According to r2SCAN+rVV10, the reaction Si-H* + GaMe3 → Si-GaMe2* + CH4 (ligand exchange on a hydrogen-ended surface) on Si(100)-(2×1), with one H on each dimer atom (1.18 nm² cell) has a difference in zero-point energy between the transition state and the adsorbed state of -0.02 eV, a ΔE_ZPE of the TS with respect to the separated reactants of 0.02 eV, a zero-point vibrational contribution to ΔE_ads in the pre-reaction state of 0.04 eV and a change in the reaction energy on including ZPE, for separated reactants going to separated products of 0.08 eV.
According to r2SCAN+rVV10, the etch step *OH + *OH → *O + H2O(g) (H2O forming from OH and a neighbouring OH; once the site has reacted with 2 HF) on pristine α-Al2O3(0001) (surface area of 1.37 nm² per cell) (remark: the initial surface may have a lower form) has a ZPE(TS) − ZPE(IS) of -0.05 eV and a zero-point contribution to ΔE_rxn to the separated products of -0.16 eV.
At the r2SCAN+rVV10 level, the reaction O-Hf(NEt2)3* + H2S → O-Hf(NEt2)2(SH)* + HNEt2 (co-reactant's ligand exchange; following O-H* + Hf(NEt2)4 → O-Hf(NEt2)3* + HNEt2; the grafted Hf is bonded to one O and one OH of the surface) on α-cristobalite SiO2(101) terminated by 4.9 non-geminal single silanol groups per nm² (A = 1.63 nm² per surface cell) shows a difference in zero-point energy between the transition state and the adsorbed state of -0.08 eV, a ΔE_ZPE of the TS with respect to the separated reactants of -0.01 eV, a zero-point vibrational contribution to ΔE_ads in the pre-reaction state of 0.07 eV and a change in the reaction energy on including ZPE, for separated reactants going to separated products of 0.15 eV.
According to r2SCAN+rVV10, the reaction SiH2Cl2(g) + Cl* → H* + SiHCl3(g) (exchange with a surface group; the two bonds swap partners) at a surface Ge atom on Cl-terminated Ge(111) (A = 1.25 nm² per surface cell) has a difference in zero-point energy between the transition state and the adsorbed state of -0.05 eV, a ΔE_ZPE of the TS with respect to the separated reactants of -0.04 eV, a zero-point vibrational contribution to ΔE_ads in the pre-reaction state of 0.01 eV and a change in the reaction energy on including ZPE, for separated reactants going to separated products of -0.01 eV.
According to r2SCAN+rVV10, the reaction HfCl4 → HfCl3* + Cl* (dissociative adsorption) on unpassivated Cu(111) surface (A = 0.88 nm² per surface cell) has a difference in zero-point energy between the transition state and the adsorbed state of -0.01 eV, a ΔE_ZPE of the TS with respect to the separated reactants of 0.00 eV, a zero-point vibrational contribution to ΔE_ads in the pre-reaction state of 0.01 eV and a ΔE_ZPE of the product state, referenced to the separated reactants of 0.00 eV.
At the r2SCAN+rVV10 level, the etch step (*Ge)(*GeH)(*Si)Si(OH) + HBr(g) → (*Ge)(*GeH)SiBr(OH) + *SiH (HBr breaking the Si-Si back bond) on Si0.5Ge0.5(100), with OH on each dimer's Si and H on its Ge, on alternate sides of the row (at the Si that starts bonded to O at 1.66, Si at 2.36, Ge at 2.40 and Ge at 2.47 Å, whose 2.36 Å bond breaks, 1.22 nm² cell) (remark: one random arrangement of the alloy; other bonds change too) shows a change in zero-point energy from the adsorbed reactant to the transition state of -0.02 eV, a ΔE_ZPE of the transition state vs. separated reactants of 0.03 eV and a vibrational zero-point correction to the product energy with respect to the infinitely separated reactants of 0.08 eV.
At the r2SCAN+rVV10 level, the etch step *TaCl3 + *Cl → TaCl4(g) (the Ta is an adatom, and takes Cl from the terrace) on Ta(110) bearing 3.3 terrace Cl per nm² (surface area of 1.23 nm² per cell) (remark: a structure isn't fully relaxed; its electronic state is in doubt) shows a ZPE(TS) − ZPE(IS) of -0.01 eV.
According to r2SCAN+rVV10, the reaction AlCl3(g) → AlCl2* + Cl* (dissociative adsorption; AlCl2 goes to the N atom and Cl to the Ga atom) at two bonded surface atoms (bare Ga and bare N) on clean GaN(11-20) surface (in-plane supercell area of 1.14 nm²) has a ZPE(TS) − ZPE(adsorbed reactants) of -0.03 eV, a change in zero-point energy from the separated reactants to the transition state of 0.01 eV, a ΔZPE_ads (pre-reaction state) of 0.05 eV and a zero-point correction to the reaction energy (from the separated reactants to the product) of 0.01 eV.
According to r2SCAN+rVV10, the reaction GeH4(g) + H* → GeH3* + H2(g) (exchange with a surface group; the molecule's Ge atom gives one of its own H atoms to the leaving group, and takes the surface's) at a surface Si atom on H-covered Si(001)-2×1, with one P atom just under the site (2.36 nm² cell) (remark: the saddle covers only part of the step) has a difference in zero-point energy between the transition state and the adsorbed state of -0.13 eV and a ΔE_ZPE of the TS with respect to the separated reactants of -0.09 eV.
At the r2SCAN+rVV10 level, the reaction N2(g) → N2* (addition to dangling bonds; one N atom bonds to each site) at two neighbouring atoms of a step's edge (bare C and bare C) on H-precovered 4H-SiC(0001) surface with bilayer steps, bare only where the reaction needs open sites (A = 2.62 nm² per surface cell) (remark: its electronic state is in doubt) shows a difference in zero-point energy between the transition state and the adsorbed state of -0.01 eV and a ΔE_ZPE of the TS with respect to the separated reactants of 0.01 eV.
At the r2SCAN+rVV10 level, the reaction O-H* + Sn(NMe2)4 → O-Sn(NMe2)3* + HNMe2 (first ligand exchange) on hydroxylated monoclinic HfO2(-111) with 2.3 terminal and 2.3 bridging OH/nm² (A = 1.31 nm² per surface cell) shows a difference in zero-point energy between the transition state and the adsorbed state of -0.08 eV, a ΔE_ZPE of the TS with respect to the separated reactants of -0.05 eV, a zero-point vibrational contribution to ΔE_ads in the pre-reaction state of 0.04 eV and a change in the reaction energy on including ZPE, for separated reactants going to separated products of 0.01 eV.
At the r2SCAN+rVV10 level, the etch step NF3(g) → F (on 1 In) + NF2 (on 1 P) (NF3 breaking its N-F bond) on adsorbate-free InP(110) (surface area of 1.47 nm² per cell) shows a ZPVE correction to the activation barrier from the adsorbed state of -0.04 eV, a ZPVE correction to the saddle-point energy relative to isolated reactants of -0.01 eV, a change in zero-point energy on adsorption, before reaction of 0.02 eV and a zero-point contribution to the reaction energy, referenced to the separated reactants and taken to the product of -0.01 eV.
According to r2SCAN+rVV10, the reaction Be (adatom) + Ga (top layer) → Be (top layer) + Ga (adatom) (an adatom's exchange into the top layer) on clean GaSb(110) surface (A = 1.58 nm² per surface cell) has an E_ZPE(TS) − E_ZPE(initial state) of -0.01 eV and a change in zero-point energy on reaction of 0.00 eV.
At the r2SCAN+rVV10 level, the reaction Ge2H6(g) + H* → GeH3* + GeH4(g) (exchange with a surface group; the molecule's Ge atom gives one of its own H atoms to the leaving group, and takes the surface's) at a surface Si atom on fully strained Si0.75Ge0.25(001)-(2×1) on the Si lattice, H-covered, in-plane strain −1.0% (A = 2.36 nm² per surface cell) (remark: one random arrangement of the alloy; the saddle covers only part of the step) shows a difference in zero-point energy between the transition state and the adsorbed state of -0.09 eV and a ΔE_ZPE of the TS with respect to the separated reactants of -0.06 eV.
According to r2SCAN+rVV10, the reaction H2 → H* + H* (dissociative adsorption) on unpassivated Co(0001) surface (A = 0.84 nm² per surface cell) has a difference in zero-point energy between the transition state and the adsorbed state of -0.09 eV, a ΔE_ZPE of the TS with respect to the separated reactants of -0.01 eV, a zero-point vibrational contribution to ΔE_ads in the pre-reaction state of 0.09 eV and a ΔE_ZPE of the product state, referenced to the separated reactants of 0.10 eV.
According to r2SCAN+rVV10, the etch step *Sr + *OH + HF(g) + H2O(g) → *Sr-F + H2O(g) + H2O(g) (HF turning OH into H2O, with H2O as the proton's relay, with its F going to Sr) on hydroxylated tetragonal SrTiO3(001), SrO-ended, with 3.3 OH that bridge two Sr and 3.3 lattice OH per nm² (surface area of 1.21 nm² per cell) (remark: the saddle covers only a later part of the step; the saddle may be that of another motion; the surface is metastable, as it has a lower form) has a ZPVE correction to the energy barrier measured from the first point of the pathway of -0.03 eV and a ZPVE correction to the saddle-point energy relative to isolated reactants of 0.23 eV.
At the r2SCAN+rVV10 level, the etch step *RuOF2 + *F → RuOF3(g) (the Ru is an adatom, and takes F from the terrace) on Ru(0001) bearing 1.0 terrace F per nm² (surface area of 1.01 nm² per cell) (remark: a structure isn't fully relaxed) shows a ZPE(TS) − ZPE(IS) of -0.01 eV.
According to r2SCAN+rVV10, the reaction O-H* + Hf(NEtMe)4 → O-Hf(NEtMe)3* + HNEtMe (first ligand exchange) on hydroxyl-covered (0001) face of hexagonal La2O3 with an areal density of 10.0 OH nm⁻² (A = 1.20 nm² per surface cell) (remark: crowded by its periodic images) has a difference in zero-point energy between the transition state and the adsorbed state of -0.10 eV and a ΔE_ZPE of the TS with respect to the separated reactants of -0.07 eV.
At the r2SCAN+rVV10 level, the reaction Mg (adatom) + Ga (top layer) → Mg (top layer) + Ga (adatom) (an adatom's exchange into the top layer) on clean GaP(110) surface (A = 1.25 nm² per surface cell) shows an E_ZPE(TS) − E_ZPE(initial state) of -0.02 eV and a change in zero-point energy on reaction of -0.01 eV.
At the r2SCAN+rVV10 level, the ligand transfer F* + Ga(NMe2)3 → NMe2* + GaF(NMe2)2, which hands NMe2 to a top Hf atom (originally bonded to 6 F) on (100) surface of HfF4 (surface area of 1.52 nm² per cell) shows a ZPVE correction to the activation barrier from the adsorbed state of 0.00 eV, a ZPVE correction to the saddle-point energy relative to isolated reactants of 0.02 eV, a change in zero-point energy on adsorption, before reaction of 0.02 eV and a zero-point correction to ΔEr, non-interacting reactants to non-interacting products of 0.01 eV.
At the r2SCAN+rVV10 level, the etch step *Mo + *OH + HCl(g) → *Mo-Cl + H2O(g) (HCl turning OH into H2O; once the site has reacted with 1 HCl) on Mo(110), with half a layer of O in threefold hollows (2×1) (surface area of 1.12 nm² per cell) shows a ZPVE correction to the activation barrier from the adsorbed state of -0.02 eV, a ZPVE correction to the saddle-point energy relative to isolated reactants of 0.03 eV, a change in zero-point energy on adsorption, before reaction of 0.05 eV and a zero-point correction to ΔEr, non-interacting reactants to non-interacting products of 0.05 eV.
At the r2SCAN+rVV10 level, the etch step *IrO2 + *O → IrO3(g) (the Ir is an adatom, and takes O from the terrace) on Ir(111) with 1.0 O per nm² on its terrace (1.02 nm² cell) shows a ZPE(TS) − ZPE(IS) of -0.02 eV.
At the r2SCAN+rVV10 level, the etch step (*N)2(*NH)SiH + HF(g) + H2O(g) → (*N)2(*NH)SiF + H2(g) + H2O(g) (HF replacing H, with H2O as the proton's relay) on β-Si3N4(0001) with 6.0 NH2 and 6.0 NH per nm² (1.50 nm² cell) shows a change in zero-point energy from the adsorbed reactant to the transition state of -0.11 eV, a ΔE_ZPE of the transition state vs. separated reactants of 0.08 eV, a change in zero-point energy on co-adsorption of the two molecules before they react of 0.19 eV and a ZPVE term in ΔEr (sep. reactants → sep. products) of -0.14 eV.
According to r2SCAN+rVV10, the etch step *Au + *Br → AuBr(g) (the Au is an adatom, and takes Br from the terrace) on Au(111) bearing 0.9 terrace Br per nm² (surface area of 1.16 nm² per cell) (remark: another form of the site takes a further ligand with no barrier; the saddle may be that of another motion) has a ZPE(TS) − ZPE(IS) of 0.00 eV.
At the r2SCAN+rVV10 level, the reaction CH3* + H* → CH4(g) (recombinative desorption) at two neighbouring top atoms (Ga-CH3 and Ga-H) on otherwise hydrogen-covered GaN (0001) face with a single Sc atom incorporated at the closest equivalent outermost-layer site not directly bonded to the reaction center (three out of four top-layer atoms carry H, 1.05 nm² simulation cell) (remark: the surface rearranged as it relaxed) shows an E_ZPE(TS) − E_ZPE(initial state) of -0.07 eV and a ZPE(separated products) − ZPE(initial state) of 0.03 eV.
According to r2SCAN+rVV10, the reaction N-H* + BCl3 → N-BCl2* + HCl (first ligand exchange) on AlN(10-10) terminated by Al–NH2 and N–H groups (one per surface Al and N, respectively) (in-plane supercell area of 0.93 nm²) has a ZPE(TS) − ZPE(adsorbed reactants) of -0.10 eV, a change in zero-point energy from the separated reactants to the transition state of -0.02 eV, a ΔZPE_ads (pre-reaction state) of 0.08 eV and a reaction zero-point energy change ΔZPE (infinitely separated reactants to infinitely separated products) of -0.09 eV.
At the r2SCAN+rVV10 level, the reaction O-H* + GaMe3 → O-GaMe2* + CH4 (first ligand exchange) on hydroxyl-covered β-Ga2O3(010) surface bearing 5.8 terminal and 5.8 bridging OH groups nm⁻² (A = 1.37 nm² per surface cell) shows a difference in zero-point energy between the transition state and the adsorbed state of -0.12 eV, a ΔE_ZPE of the TS with respect to the separated reactants of -0.03 eV, a zero-point vibrational contribution to ΔE_ads in the pre-reaction state of 0.09 eV and a change in the reaction energy on including ZPE, for separated reactants going to separated products of 0.04 eV.
According to r2SCAN+rVV10, the etch step CH3Cl(g) → CH3 (on 1 Ni) + Cl (on 1 Ni) (CH3Cl breaking its C-Cl bond) on adsorbate-free NiO(100) (surface area of 1.38 nm² per cell) (remark: a structure isn't fully relaxed; its electronic state is in doubt; no Hubbard U) has a ZPVE correction to the activation barrier from the adsorbed state of -0.17 eV and a ZPVE correction to the saddle-point energy relative to isolated reactants of -0.13 eV.